Relaxed structures from a DFT study of Li on Al's site in In3AlAs4 (P-43m)

They can include metastable forms and reference structures, such as a clean host or a free molecule. Learned potentials proposed many of the starting structures, and made any amorphous part.

A periodic cell (Al5As24In18Li, charge -2), relaxed in r2SCAN+rVV10 with forces of up to 0.23 eV/Å left:
48
Lattice="-5.9727 -5.9727 5.9727 -5.9727 5.9727 5.9727 -5.9727 0 -11.9455" pbc="T T T"
Li -5.969 -0.008 -11.914
As -7.39 1.412 -7.441
In -8.976 2.983 -6.063
Al -5.963 0.004 -6.009
In -8.981 -2.993 -5.917
As -4.555 1.437 -4.562
As -10.529 -4.541 -4.544
As -7.385 -1.404 -4.548
As -10.526 1.457 -4.55
In -11.888 -2.983 -2.997
In -5.967 -2.962 -2.972
In -14.941 -0.077 -2.967
In -8.974 0.021 -3.006
In -2.964 0.068 -2.977
In -12.033 2.981 -2.991
As -10.516 4.531 -1.46
As -10.524 -1.387 -1.41
As -4.506 -1.43 -1.431
As -13.403 1.411 -1.404
As -7.401 1.441 -1.445
In -8.963 -2.965 -0.002
Al -11.971 0.01 0.031
Al -5.952 0.008 -0.029
In -8.965 2.996 -0.004
As -13.42 -1.431 1.426
As -7.395 -1.394 1.408
As -10.518 1.438 1.445
As -4.516 1.41 1.402
As -7.409 4.526 1.454
In -11.957 -2.96 2.965
In -6.03 -2.99 2.996
In -2.97 -0.076 2.959
In -8.944 0.017 3.004
In -14.952 0.071 2.978
In -5.89 2.982 2.987
As -7.38 -4.555 4.548
As -10.535 -1.407 4.545
As -4.553 -1.436 4.549
As -7.393 1.455 4.546
As -13.363 1.439 4.565
As -4.573 4.556 4.559
In -8.937 -3.002 5.907
Al -11.958 0 6.007
Al -5.974 -0.003 5.972
In -8.956 2.976 6.049
As -7.393 -1.443 7.389
As -10.529 1.406 7.438
As -7.382 4.542 7.376

A periodic cell (Al11As48In36Li, charge -2), relaxed in r2SCAN+rVV10:
96
Lattice="5.9727 11.9455 5.9727 5.9727 5.9727 -11.9455 -5.9727 11.9455 -5.9727" pbc="T T T"
As 1.429 16.494 -13.403
In 2.976 14.939 -11.966
Al 0 17.907 -11.962
In 2.99 20.911 -11.955
Li 5.979 29.83 -11.923
As 4.541 10.501 -10.515
As 1.428 13.376 -10.526
As -1.434 16.492 -10.518
As 4.545 16.481 -10.518
As 1.425 19.35 -10.529
As 4.539 22.471 -10.514
In 6.035 8.944 -8.972
In 2.993 11.938 -8.971
In -0.018 14.912 -8.958
In 2.994 17.925 -8.968
In 5.981 20.908 -8.962
In 2.985 23.903 -8.952
In 5.907 26.89 -8.977
In 5.99 14.936 -8.946
As 4.551 7.399 -7.418
As 1.427 10.519 -7.407
As 7.398 10.542 -7.389
As -1.444 13.371 -7.396
As 4.547 13.369 -7.398
As 1.432 16.483 -7.424
As 7.427 16.49 -7.405
As 4.559 19.34 -7.403
As 1.429 22.459 -7.401
As 7.4 22.479 -7.409
As 4.549 25.308 -7.377
In 2.987 8.939 -5.992
Al -0.018 11.935 -5.973
Al 5.962 11.937 -5.955
In 2.987 14.93 -5.974
Al 0.016 17.91 -5.982
Al 5.996 17.907 -5.971
In 3.003 20.904 -5.971
In 8.983 20.883 -6.039
Al 5.977 23.879 -5.974
In -3.001 14.916 -5.913
In 8.976 14.941 -5.912
As -4.565 13.377 -4.565
As 1.433 19.339 -4.571
As 7.423 19.345 -4.555
As 1.42 7.404 -4.546
As -1.458 10.522 -4.544
As 4.521 10.51 -4.541
As 1.417 13.377 -4.55
As 7.376 13.366 -4.54
As -1.418 16.513 -4.548
As 4.546 16.487 -4.545
As 10.512 16.494 -4.547
As 4.564 22.462 -4.549
In 2.974 5.966 -2.98
In -0.021 8.967 -2.997
In 5.972 8.957 -2.986
In -3.014 12.019 -3.013
In 2.977 11.953 -2.979
In -0.009 14.938 -2.983
In 5.976 14.932 -2.97
In -2.972 17.935 -2.972
In 2.994 17.931 -2.988
In 8.975 17.86 -3.002
In 0.062 20.916 -2.97
In 5.985 20.886 -3.001
In 2.97 23.833 -2.971
As 1.431 4.528 -1.433
As -1.423 7.395 -1.424
As 4.548 7.396 -1.427
As 1.426 10.509 -1.429
As -1.416 13.367 -1.416
As 4.544 13.367 -1.416
As 1.432 16.498 -1.436
As 7.396 16.491 -1.409
As 4.57 19.336 -1.426
As -1.42 19.366 -1.422
As 1.423 22.472 -1.433
In 2.968 20.92 -0.07
Al 0.002 5.949 0.002
In 3 8.963 0.016
Al 0.003 11.941 0.004
Al 5.975 11.935 0.022
In 2.984 14.935 0.006
In 8.947 14.914 0.009
Al 0.002 17.928 0.002
Al 5.97 17.908 0.004
As 1.426 7.399 1.424
As 1.42 13.368 1.419
As 7.394 13.372 1.446
As 4.537 16.506 1.426
As 1.421 19.375 1.417
As 4.542 10.517 1.452
In 3.018 12.015 3.016
In 5.91 14.911 3.006
In 2.972 17.938 2.971
As 4.575 13.36 4.57

A periodic cell (Al5As24In18Li, charge -2), relaxed in HSE06 with forces of up to 0.10 eV/Å left:
48
Lattice="-5.9727 -5.9727 5.9727 -5.9727 5.9727 5.9727 -5.9727 0 -11.9455" pbc="T T T"
Li -5.972 -0.001 -11.923
As -7.395 1.415 -7.438
In -8.974 2.982 -6.054
Al -5.965 0.009 -6.002
In -8.983 -2.996 -5.92
As -4.548 1.442 -4.56
As -10.521 -4.537 -4.539
As -7.388 -1.41 -4.548
As -10.52 1.45 -4.545
In -11.895 -2.989 -3.004
In -5.969 -2.962 -2.971
In -14.949 -0.079 -2.962
In -8.971 0.014 -3.003
In -2.963 0.062 -2.977
In -12.024 2.983 -2.992
As -10.516 4.533 -1.452
As -10.526 -1.396 -1.415
As -4.512 -1.43 -1.431
As -13.402 1.415 -1.411
As -7.402 1.443 -1.445
In -8.96 -2.962 -0.002
Al -11.969 0.011 0.024
Al -5.953 0.011 -0.023
In -8.963 2.999 -0.004
As -13.41 -1.433 1.428
As -7.395 -1.4 1.415
As -10.518 1.443 1.443
As -4.518 1.416 1.408
As -7.408 4.529 1.448
In -11.952 -2.962 2.968
In -6.022 -2.992 3.001
In -2.969 -0.078 2.957
In -8.949 0.013 3
In -14.954 0.063 2.974
In -5.896 2.985 2.988
As -7.39 -4.544 4.539
As -10.532 -1.41 4.545
As -4.549 -1.434 4.549
As -7.398 1.45 4.54
As -13.37 1.441 4.559
As -4.566 4.542 4.558
In -8.937 -3.001 5.91
Al -11.956 0.006 6.002
Al -5.975 -0.001 5.972
In -8.951 2.979 6.044
As -7.399 -1.437 7.392
As -10.524 1.413 7.433
As -7.388 4.533 7.385

A periodic cell (Al5As24In18Li, charge -1, net moment 1 μB), relaxed in HSE06 with forces of up to 0.10 eV/Å left:
48
Lattice="-5.9727 -5.9727 5.9727 -5.9727 5.9727 5.9727 -5.9727 0 -11.9455" pbc="T T T"
As -10.523 -1.427 -7.388
As -7.393 1.417 -7.442
Al -5.968 0.016 -5.983
Li -11.927 5.941 -5.968
In -8.977 -2.98 -5.913
In -8.919 2.94 -5.928
As -10.5 -4.567 -4.564
As -13.347 -1.447 -4.567
As -4.555 1.453 -4.557
As -7.39 -1.399 -4.54
As -10.541 1.447 -4.513
In -11.883 -3.009 -3.018
In -5.973 -2.96 -2.97
In -14.879 0.025 -3.022
In -8.969 0.009 -2.985
In -2.99 0.072 -2.972
In -12.029 3.011 -2.978
As -10.521 -1.418 -1.419
As -4.529 -1.414 -1.424
As -13.381 1.431 -1.388
As -7.412 1.448 -1.431
As -10.527 4.556 -1.441
In -8.951 -2.966 0.007
Al -11.957 -0.006 0.018
Al -5.972 0.016 -0.017
In -8.989 2.994 -0.007
As -7.399 -1.394 1.424
As -10.531 1.438 1.444
As -4.517 1.423 1.411
As -7.445 4.554 1.429
As -13.387 -1.413 1.464
In -6.029 2.948 2.94
In -11.946 -2.971 2.993
In -6.028 -2.977 3.011
In -2.979 -0.072 2.964
In -8.964 0.01 2.996
In -14.945 0.072 3.001
As -4.383 4.377 4.383
As -7.368 -4.572 4.532
As -10.518 -1.421 4.556
As -13.354 1.442 4.572
As -7.432 1.445 4.565
In -8.918 -3.015 5.913
Al -11.946 -0.007 5.998
Al -5.964 0.012 5.965
In -8.975 3.003 6.049
As -10.546 1.429 7.427
As -7.388 4.545 7.379

A periodic cell (Al5As24In18Li, charge -2), relaxed in DD-RSH-CAM:
48
Lattice="-5.9727 -5.9727 5.9727 -5.9727 5.9727 5.9727 -5.9727 0 -11.9455" pbc="T T T"
Li -5.972 0 -11.922
As -7.393 1.412 -7.436
In -8.975 2.982 -6.055
Al -5.965 0.009 -6.003
In -8.983 -2.996 -5.921
As -7.385 -1.407 -4.552
As -4.551 1.438 -4.563
As -10.526 -4.54 -4.543
As -10.523 1.449 -4.548
In -11.896 -2.988 -3.003
In -5.97 -2.962 -2.971
In -14.949 -0.079 -2.961
In -8.971 0.014 -3.004
In -2.962 0.062 -2.976
In -12.024 2.983 -2.993
As -10.519 4.535 -1.451
As -10.529 -1.393 -1.411
As -4.514 -1.428 -1.429
As -13.399 1.412 -1.407
As -7.4 1.44 -1.443
In -8.96 -2.962 -0.002
Al -11.97 0.011 0.026
Al -5.952 0.011 -0.024
In -8.963 2.999 -0.004
As -13.409 -1.431 1.426
As -7.391 -1.397 1.411
As -10.521 1.44 1.441
As -4.52 1.414 1.405
As -7.406 4.531 1.446
In -11.951 -2.962 2.968
In -6.021 -2.991 3.001
In -2.969 -0.078 2.956
In -8.948 0.012 3
In -14.954 0.063 2.974
In -5.896 2.985 2.988
As -7.385 -4.547 4.543
As -10.535 -1.407 4.549
As -7.395 1.449 4.543
As -4.552 -1.43 4.552
As -13.367 1.437 4.562
As -4.571 4.546 4.562
In -8.936 -3.001 5.91
Al -11.957 0.005 6.004
Al -5.975 0 5.972
In -8.951 2.979 6.044
As -7.396 -1.434 7.389
As -10.527 1.41 7.431
As -7.383 4.537 7.381

A periodic cell (Al5As24In18Li, charge -1, net moment 1 μB), relaxed in DD-RSH-CAM:
48
Lattice="-5.9727 -5.9727 5.9727 -5.9727 5.9727 5.9727 -5.9727 0 -11.9455" pbc="T T T"
As -10.523 -1.427 -7.388
As -7.393 1.417 -7.442
Al -5.968 0.016 -5.983
Li -11.927 5.941 -5.968
In -8.977 -2.98 -5.913
In -8.919 2.94 -5.928
As -10.5 -4.567 -4.564
As -13.347 -1.447 -4.567
As -4.555 1.453 -4.557
As -7.39 -1.399 -4.54
As -10.541 1.447 -4.513
In -11.883 -3.009 -3.018
In -5.973 -2.96 -2.97
In -14.879 0.025 -3.022
In -8.969 0.009 -2.985
In -2.99 0.072 -2.972
In -12.029 3.011 -2.978
As -10.521 -1.418 -1.419
As -4.529 -1.414 -1.424
As -13.381 1.431 -1.388
As -7.412 1.448 -1.431
As -10.527 4.556 -1.441
In -8.951 -2.966 0.007
Al -11.957 -0.006 0.018
Al -5.972 0.016 -0.017
In -8.989 2.994 -0.007
As -7.399 -1.394 1.424
As -10.531 1.438 1.444
As -4.517 1.423 1.411
As -7.445 4.554 1.429
As -13.387 -1.413 1.464
In -6.029 2.948 2.94
In -11.946 -2.971 2.993
In -6.028 -2.977 3.011
In -2.979 -0.072 2.964
In -8.964 0.01 2.996
In -14.945 0.072 3.001
As -4.383 4.377 4.383
As -7.368 -4.572 4.532
As -10.518 -1.421 4.556
As -13.354 1.442 4.572
As -7.432 1.445 4.565
In -8.918 -3.015 5.913
Al -11.946 -0.007 5.998
Al -5.964 0.012 5.965
In -8.975 3.003 6.049
As -10.546 1.429 7.427
As -7.388 4.545 7.379
